cubic HInO2 (space group Pa-3), P213 before optimization
functional: rSCAN
remark: doubtful: it includes the strain energy of another functional's geometry
ΔE relative to Pmn21: 32.65 meV/atom

CuAu-ordered GaAlN2
functional: DFT (PBEsol)
ΔE relative to Pmn21: 10.67 meV/atom

Zn2SSe (space group R3m)
functional: Stillinger-Weber (force field)
ΔE relative to Pmn21: 1.84 meV/atom

cubic HGaO2 (space group Pa-3)
functional: DFT (PBE)
ΔE relative to Pmn21: 101.8 meV/atom